First-principles data

[r2SCAN meta-GGA] nitrogen substituting for oxygen in amorphous InGaZnO4 generated with a cooling rate of 270 K/ps, original local environment of the O site: 1 Ga at 1.87 Å, 2 Zn at 2.03 and 2.05 Å, 1 In at 2.26 Å (remark: a learned potential made the glass; not checked against measurements, and a related check on crystals missed; one site in one model): reaction energy for filling the oxygen vacancy with ½N2 (charge state 0 → -1, Fermi level at the CBM, negative if favorable) = -0.51 eV, reaction energy for filling the oxygen vacancy with ½N2 (charge state +2 → -1, Fermi level at the CBM, negative if favorable) = 0.52 eV